SiO2(101) (α-cristobalite, 4.9 single silanols/nm²), band of the skeletal bend at Si bonded to three Cl and O (mixed with the antisymmetric Si-Cl stretch of Cl bonded to Si; bend of OH bonded to Hf; one mode per cell) at the reacting site after the step Hf-O-H* + SiCl4 → Hf-O-SiCl3* + HCl (earlier: HfCl4 binds at O-H and loses Cl as HCl, then H2O replaces the grafted group's Cl with OH, releasing HCl (three times)), 1.6 nm² cell by r2SCAN+rVV10 (remark: the product may have lower forms) → share of the named motion in the band 31 %